First-principles data

According to HSE06-D3(BJ)//r2SCAN+rVV10, an inhibitor layer of (dimethylamino)trimethylsilane (bound by SiMe3(NMe2) + H* → SiC3H9* + C2H7N) on monoclinic HfO₂(1̄11) hydroxylated to 2.3 OH/nm² at terminal sites and 2.3 OH/nm² at bridging sites (slab cell with a surface area of 1.31 nm²) (remark: r2SCAN+rVV10 missed its lab check on layers' densities and losses) has a saturation coverage (until sites run out or further molecules gain over 0.5 eV less than the first) of 3.1 molecules per nm².